{"compound": "Y2RhSn", "space_group": "P21/m", "system": "(100) surface, 17.4 Å film", "method": "LDA", "work function [eV]": 3.97}
{"compound": "As1 Hg1 Sb1 Sn3(010) slab", "space_group": "P21/m", "system": "6.1 Å thick film", "method": "r2SCAN", "work function [eV]": 4.03}
{"compound": "Pt1 Ti2(100) slab", "space_group": "I4/mmm", "system": "9.4 Å thick film", "method": "r2SCAN+SOC", "work function [eV]": 3.76}
{"compound": "Ba1 Ge1 P1 Rh2", "system": "thin film exposing the (100) face, ≈8 Å thick, Rh → Co substitution at the outermost Rh sites", "method": "PBEsol", "work function [eV]": 3.76}
{"compound": "HfPtGe", "space_group": "Pnma", "system": "(001) surface, 19.1 Å film", "method": "mBEEF", "work function [eV]": 4.27}
{"compound": "Al1 As3 B2(100) slab", "space_group": "I-4m2", "system": "7.1 Å thick film", "method": "rSCAN", "work function [eV]": 4.83}
{"compound": "Cu2 Ga4 Ni1 Sr1(10-10) slab", "space_group": "R-3m", "system": "3.6 Å thick film", "method": "HSE06", "work function [eV]": 3.97}
{"compound": "Ca2 Mg4 Zn1(0001) slab", "space_group": "R-3m", "system": "7.4 Å thick film", "method": "PBEsol", "remark": "doubtful", "work function [eV]": 3.64}
{"compound": "NbCoB2", "space_group": "Pnma", "system": "(010) surface, 4.7 Å film", "method": "r2SCAN+rVV10", "work function [eV]": 4.61}
{"compound": "Bi2Sb2Te3", "space_group": "R-3m", "system": "(11-20) surface, 10.9 Å film", "method": "HSE06", "work function [eV]": 4.49}
{"compound": "B2 Ta3", "system": "thin film exposing the (101) face, ≈9 Å thick, Ta → Nb substitution at the outermost Ta sites", "method": "HSE06", "work function [eV]": 3.78}
{"compound": "Ba1 Bi2 Zn2(10-11) slab", "space_group": "P-3m1", "system": "10.8 Å thick film", "method": "optPBE-vdW", "work function [eV]": 3.79}
{"compound": "Co3 Rh1 Ru2(11-20) slab", "space_group": "P3m1", "system": "7.9 Å thick film", "method": "HSE06", "remark": "doubtful", "work function [eV]": 4.31}
{"compound": "Hf3ZnO", "space_group": "Cmcm", "system": "(110) surface, 9.6 Å film", "method": "HSE06", "work function [eV]": 3.63}
{"compound": "Co1 Cu2 Zr1(100) slab", "space_group": "I4/mmm", "system": "3.6 Å thick film", "method": "r2SCAN", "work function [eV]": 3.61}
{"compound": "Co1 Fe2 Ni3(11-20) slab", "space_group": "P-3m1", "system": "7.4 Å thick film", "method": "HSEsol", "remark": "doubtful: the cells may be in different spin or electronic states, so their differences needn't come from the stated change", "work function [eV]": 4.10}
{"compound": "Hf2ZrNbN4", "space_group": "P-6m2", "system": "(11-20) surface, 6.2 Å film", "method": "r2SCAN+SOC", "work function [eV]": 3.99}
{"compound": "As2 Ba1 Ir1 Ru1", "system": "thin film exposing the (100) face, ≈8 Å thick, Ru → Cu substitution at the outermost Ru sites", "method": "r2SCAN", "work function [eV]": 3.54}
{"compound": "Co1 Ga1 Nb1 Rh1(110) slab", "space_group": "F-43m", "system": "4.3 Å thick film", "method": "PBEsol", "work function [eV]": 4.42}
{"compound": "Sb1 Ta1 Ti1(001) slab", "space_group": "I4/mmm", "system": "7.1 Å thick film", "method": "r2SCAN+SOC", "work function [eV]": 3.49}
{"compound": "Ca1 Mg1 Y2", "system": "thin film exposing the (110) face, thickness t ≈ 8 Å (ordered-cell indices), Sr substitution at the outermost Ca sites", "method": "PBEsol", "work function [eV]": 2.90}
{"compound": "Ag5 Mg4 Sn1(110) slab", "space_group": "P4/mmm", "system": "7.2 Å thick film", "method": "PBEsol", "work function [eV]": 4.08}
{"compound": "Cr2 Ta1 W1(110) slab", "space_group": "Fm-3m", "system": "4.3 Å thick film", "method": "r2SCAN", "work function [eV]": 4.52}
{"compound": "Dy1 Ni2 P2(100) slab", "space_group": "I4/mmm", "system": "3.8 Å thick film", "method": "r2SCAN", "remark": "doubtful: the cell isn't fully relaxed", "work function [eV]": 3.77}
{"compound": "Sc3RuPt2", "space_group": "P-3m1", "system": "(10-10) surface, 11.8 Å film", "method": "HSE06", "work function [eV]": 3.47}
{"compound": "Cu1 S4 Se4 Zr4(001) slab", "space_group": "F-43m", "system": "5.2 Å thick film", "method": "r2SCAN+SOC", "work function [eV]": 4.09}
{"compound": "MnP-type platinum monogermanide(110) slab", "system": "4.7 Å thick film", "method": "WC", "work function [eV]": 4.79}
{"compound": "Hf2 Mg2 Ti1(110) slab", "space_group": "I4/mmm", "system": "8.5 Å thick film", "method": "PBEsol", "work function [eV]": 3.78}
{"compound": "Ga2 Si2 Sr1(11-20) slab", "space_group": "P-3m1", "system": "6.3 Å thick film", "method": "MS-PBEl", "work function [eV]": 3.58}
{"compound": "Al2 Co2 Ni3(100) slab", "space_group": "C2/m", "system": "11.2 Å thick film", "method": "r2SCAN", "remark": "doubtful", "work function [eV]": 4.25}
{"compound": "Ta4Nb3", "space_group": "R-3m", "system": "(0001) surface, 6.6 Å film", "method": "PBEsol", "work function [eV]": 3.86}
{"compound": "Ba2 Bi1 Li2 Sb1(11-20) slab", "space_group": "P-6m2", "system": "7.4 Å thick film", "method": "LDA", "work function [eV]": 3.02}